Simulation summary

compound & system & functional & remark & result \\
\hline
bare Co(0001) & surface Co atom (bonded to 9 Co, and to S of the adsorbate; 0.1 Å above the adsorbate-free surface's top heavy atom; one of 3 alike) beside reacted SOCl2 (split into S (on Co), O (on Co) and 2 × Cl (on Co)), coverage 1.19 per nm² & PBEsol ΔSCF on r²SCAN+rVV10 geometries & other products may be lower; about the mean of a spin-split line & Co 2p3/2 chemical shift referenced to the substrate's own Co 2p3/2 line -0.13 eV \\
bare Ru(0001) surface & Co atom (bonded to 3 C and N, and to 2 Ru of the surface) of intact adsorbed Co(CO)3(NO), coverage 0.99 × 10¹⁴ cm⁻² & PBEsol ΔSCF on r²SCAN+rVV10 geometries & not checked against measurements; partly dissociated, with a bond stretched by over 18%; less sure for a transition metal in a compound & work-function-corrected Co 2p3/2 binding-energy shift (φ of the adsorbate-free surface added) relative to Co coordinated by N and 3 C in the free Co(CO)$_3$(NO) molecule -3.29 eV \\
clean Si-Co-Si trilayer-terminated CoSi$_2$(111) & surface Co atom (bonded to 7 Si, and to I of the adsorbate; 0.5 Å below the adsorbate-free surface's top heavy atom; one of 2 alike) beside intact adsorbed TiI4, coverage 0.91 × 10¹⁴ cm⁻² & RPBE ΔSCF on r²SCAN+rVV10 geometries & its lab check passed, but had no case like this; partly dissociated, with a bond stretched by over 18%; at best metastable, as a reacted form is lower & Co 2p3/2 chemical shift referenced to the substrate's own Co 2p3/2 line -0.22 eV \\
bare Al(111) surface & Co atom (in C12H10Co2O6; bonded to 5 C and Co, and to Al of the surface; one of 2 alike) of reacted dicobalt hexacarbonyl tert-butylacetylene (rearranged), coverage 0.91 × 10¹⁴ cm⁻² & PBEsol ΔSCF on r²SCAN+rVV10 geometries & not checked against measurements; other products may be lower; less sure for a transition metal in a compound & core-level Co 2p3/2 binding-energy shift (relative to Co bonded to 5 C and Co in gaseous CCTBA, after adding the adsorbate-free surface's work function) -2.65 eV \\